Computed values

With LDA+U, we obtain for FeWO4Cl (space group Pmmn) (spins up-up-down-down) a maximum local spin moment of 3.830 μ_B and a total energy with respect to the ferromagnetically initialised state of -6.619 meV per Fe atom.
Calculations on Na3ScCl6 (space group R3) with PBEsol+SOC yield a theoretical E_gap of 4.12 eV.
With HSE06 hybrid DFT, we obtain for Li2CrBr4 (space group C2/m) (+1.6% biaxial strain in the (010) plane, other dimensions held) a mean NN distance of 2.597 Å, a shortest Li–X distance (X in the first shell) of 2.689 Å and a first-shell Li bond distance (max.) of 2.945 Å.
Calculations on AgInZnSiTe4 (space group I-4) with SCAN+rVV10 yield a heat of formation of -0.02 eV atom⁻¹.
Calculations on YbNi2As2 (space group I4/mmm) (+1% biaxial strain in the (100) plane) with r2SCAN meta-GGA yield a volume per atom of 16.1 Å3/atom.
With HSE06+D3, we obtain for Sr2SnI6 (space group R-3m) (at 1 GPa) a volumetric change of -8.058 %.
With DFT-LDA, we obtain for Zn2HfPbO6 (space group R3) (on the lattice of Zn2HfSnO6) a theoretical direct band gap of 1.237 eV.
Calculations on U2NiAgSn2 (space group P-6m2) with DFT (PBEsol) yield a ρ of 12.32 g cm⁻³, a mean NN distance of 2.736 Å, a cell parameter a of 4.866 Å, a c-axis length of 5.785 Å and a ⟨d⟩ from the Ag site to its 11 NNs of 3.055 Å.
With DFT (PBEsol), we obtain for Re3Si (space group Fm-3m) (on the lattice of Ti3Si) a DOS within ~0.2 eV of EF of 0.903 states/eV per atom.
With DFT (PBEsol), we obtain for SrIr3Al2 (space group P6/mmm) (remark: doubtful) a DOS within ~0.2 eV of EF of 0.491 states/eV per atom.
With r2SCAN meta-GGA, we obtain for In3As2Sb (space group Immm) a volume per atom of 24.7 Å3/atom.
Calculations on Mn4FeNi3 (space group Pmmm) (+2% uniaxial strain along [010]) with DFT (PBEsol) yield a DOS within ~0.2 eV of EF of 0.957 states/eV per atom, a spin polarisation in the vicinity of the Fermi level of 2.11 %, a maximum local spin moment of 3.418 μ_B, a ΔE vs. the undeformed cell of 2.571 meV atom⁻¹ and a σ_uniaxial (tensile > 0) of 3.643 GPa.